DFT results

A neutral Ga vacancy (site 1 of 3) in tetragonal Y2MnPt3Ga4 in P-4m2 (30-atom supercell) was studied in PBEsol, where its mean outward shift of the defect site's first shell of neighbours equals -0.070 Å and its largest shift of a host atom equals 0.117 Å.

Within r2SCAN, a neutral Ru vacancy in cubic MgRuIrSn in F-43m (32-atom supercell) is found to have a mean outward shift of the defect site's first shell of neighbours of -0.043 Å and a largest shift of a host atom of 0.059 Å.

A neutral Sr vacancy (10-fold site) in tetragonal Ba2Sr2Pd in P4/mmm (30-atom supercell) was studied in r2SCAN, where its mean outward shift of the defect site's first shell of neighbours equals -1.704 Å and its largest shift of a host atom equals 1.706 Å.

A neutral Fe vacancy in wolframite-type FeNbO4 (24-atom supercell) was studied in r2SCAN, where its mean outward shift of the defect site's first shell of neighbours equals 0.174 Å and its largest shift of a host atom equals 0.254 Å.

Within r2SCAN, neutral antisite Sc on the In sublattice in hexagonal Sc4InN3 in P63/mmc (48-atom supercell) is found to have a mean outward shift of the defect site's first shell of neighbours of 0.034 Å and a largest shift of a host atom of 0.096 Å.

Within r2SCAN, a neutral Se vacancy (next to 3 Ba and 3 Ca) in hexagonal ordered Ba0.25Ca0.75Se in P63/mmc (48-atom supercell) is found to have a mean outward shift of the defect site's first shell of neighbours of -0.007 Å and a largest shift of a host atom of 0.022 Å.

Neutral antisite Zr on the Ga sublattice in tetragonal ScZrRuGa in P4mm (32-atom supercell) was studied in r2SCAN, where its mean outward shift of the defect site's first shell of neighbours equals -0.001 Å and its largest shift of a host atom equals 0.169 Å.

A neutral Mo vacancy (next to 2 Ag, 1 Al, 10 Mo and 1 Pt) in monoclinic Mo12PtAg2Al in P2/m (32-atom supercell) was studied in r2SCAN, where its mean outward shift of the defect site's first shell of neighbours equals -0.018 Å and its largest shift of a host atom equals 0.161 Å.

Within PBEsol, a neutral N vacancy (next to 1 Cr and 5 Ti) in monoclinic Ti4CrCN4 in C2/m (30-atom supercell) (remark: not the ground state) is found to have a mean outward shift of the defect site's first shell of neighbours of 0.088 Å and a largest shift of a host atom of 0.107 Å.

A neutral Sn vacancy (site 1 of 5) in triclinic ordered Sn0.3125Ge0.375Si0.3125 in P1 (32-atom supercell) was studied in r2SCAN, where its mean outward shift of the defect site's first shell of neighbours equals -0.233 Å and its largest shift of a host atom equals 0.488 Å.

Within r2SCAN, neutral antisite In on the Zn sublattice (4-fold site) in tetragonal MgLa2Zn3In4 in P-4m2 (30-atom supercell) is found to have a mean outward shift of the defect site's first shell of neighbours of 0.122 Å and a largest shift of a host atom of 0.127 Å.

Within PBEsol, a neutral Pt vacancy (next to 2 Cr, 8 Pt and 2 Sb) in CrPt6Sb in P4/mmm (32-atom cell) is found to have a mean outward shift of the defect site's first shell of neighbours of -0.059 Å and a largest shift of a host atom of 0.166 Å.

Neutral antisite Sn on the Ge sublattice (next to 2 Ge, 1 Si and 1 Sn) in monoclinic ordered Si0.5Ge0.4Sn0.1 in Cm (30-atom supercell) was studied in r2SCAN, where its mean outward shift of the defect site's first shell of neighbours equals 0.130 Å and its largest shift of a host atom equals 0.140 Å.

A neutral Au vacancy (site 3 of 3) in monoclinic Pd3Au2Al in C2/m (36-atom supercell) was studied in r2SCAN, where its mean outward shift of the defect site's first shell of neighbours equals -0.038 Å and its largest shift of a host atom equals 0.088 Å.

Within r2SCAN, a neutral Ta vacancy (site 3 of 3) in monoclinic Ta3NbV2C3 in Cm (27-atom supercell) is found to have a mean outward shift of the defect site's first shell of neighbours of 0.074 Å and a largest shift of a host atom of 0.092 Å.

Within r2SCAN, neutral antisite Zr on the Ta sublattice in tetragonal ScZrTaO6 in P42nm (36-atom supercell) is found to have a mean outward shift of the defect site's first shell of neighbours of 0.091 Å and a largest shift of a host atom of 0.111 Å.

Within r2SCAN, a neutral Si vacancy in Ba3SiCl2 in Immm (30-atom cell) is found to have a mean outward shift of the defect site's first shell of neighbours of 0.088 Å and a largest shift of a host atom of 0.100 Å.

A neutral Ca vacancy in Cs2CaSe2 in C2/c (30-atom cell) was studied in PBEsol, where its mean outward shift of the defect site's first shell of neighbours equals 0.224 Å and its largest shift of a host atom equals 0.660 Å.

Within PBEsol, a neutral Si vacancy in BaAu3Si in R3 (35-atom cell) is found to have a mean outward shift of the defect site's first shell of neighbours of -0.267 Å and a largest shift of a host atom of 0.381 Å.

Within r2SCAN, neutral antisite Mg on the Ni sublattice in tetragonal MgNi4As2 in P42/mnm (28-atom supercell) is found to have a mean outward shift of the defect site's first shell of neighbours of 0.076 Å and a largest shift of a host atom of 0.144 Å.

A neutral Ga vacancy in Sc6NiGa2 in P-62m (27-atom cell) was studied in r2SCAN, where its mean outward shift of the defect site's first shell of neighbours equals -0.042 Å and its largest shift of a host atom equals 0.278 Å.

A neutral Pt-on-Ag antisite (next to 4 Ag and 8 Pt) in Pt5Ag3 in Cmmm (32-atom cell) was studied in r2SCAN, where its mean outward shift of the defect site's first shell of neighbours equals -0.018 Å and its largest shift of a host atom equals 0.045 Å.

A neutral Po vacancy in antifluorite K2Po (24-atom supercell) was studied in r2SCAN, where its mean outward shift of the defect site's first shell of neighbours equals 0.038 Å and its largest shift of a host atom equals 0.038 Å.

A neutral Si-on-Cu antisite (site 2 of 3) in Sr2NiCu3Si2 in P3m1 (32-atom cell) was studied in r2SCAN, where its mean outward shift of the defect site's first shell of neighbours equals -0.029 Å and its largest shift of a host atom equals 0.138 Å.